DFT results

compound & space group & case & functional & remark & isotropic ¹⁹F hyperfine coupling a [MHz] & axial ¹⁹F hyperfine coupling b (A∥ = a + 2b) [MHz] \\
\hline
monoclinic hafnia & No. 14 & niobium–fluorine complex (Nb$_{\mathrm{Hf}}$–F$_{\mathrm{O}}$), charge +1, spin 1/2, on the O site with 3 Hf at a mean 2.08 Å, about C1 symmetry, nucleus: F with 2 Hf at 2.13 to 2.25 Å and 1 Nb at 2.22 Å, part of the defect, 2.22 Å from the atom with the most spin & r2SCAN on HSE06 geometries & in a test radical the isotropic part was over 25% off the all-electron value & 26.2 & 23.2 \\